Simulation summary

According to vdW-DF-C09, I2O5 (P21/c) (biaxially strained by -3% in the (010) plane) has a hole mass (harmonic mean over directions) of 2.511 m_e.
According to GLLB-SC, a two-dimensional crystal of Ge2SeTe has a hole mass (harmonic mean over directions) of 0.172 m_e.
According to PBE, AgLi2CuS2 (P-6m2) (remark: doubtful: the gap is so narrow that the bands may be inverted) has a hole mass (harmonic mean over directions) of 0.164 m_e.
According to RPBE, AgCrO2 (C2/m) (lattice fixed to that of NaCrO2) has a hole mass (harmonic mean over directions) of 1.976 m_e and a largest spin moment on one atom of 2.622 μB.
At the r²SCAN+rVV10 level, CsMgI3 (P63/mmc) (on the lattice of CsMnI3) shows a hole mass (harmonic mean over directions) of 0.955 m_e.
According to rev-vdW-DF2, SnO (Cmc21) has a hole mass (harmonic mean over directions) of 0.879 m_e.
At the PBE level, LiBS2 (I-42d) shows a hole mass (harmonic mean over directions) of 0.495 m_e.
According to WC, a two-dimensional crystal of SrBiTe2F (remark: doubtful) has a hole mass (harmonic mean over directions) of 0.118 m_e.
At the PBE+D3 level, tetragonal BaO2 (I4/mmm) shows a hole mass (harmonic mean over directions) of 3.067 m_e.
According to LDA, ScInO3 (Cm) has a hole mass (harmonic mean over directions) of 3.037 m_e.
According to r²SCAN, NaI (Fm-3m) has a hole mass (harmonic mean over directions) of 0.815 m_e and a melting point of 863.7 K. As measured, NaI (Fm-3m) has a melting point of 661 °C (crystal containing minor NaI dihydrate, differential thermal analysis).
At the PBEsol level, CdZnTe2 (P-4m2) shows a hole mass (harmonic mean over directions) of 0.157 m_e.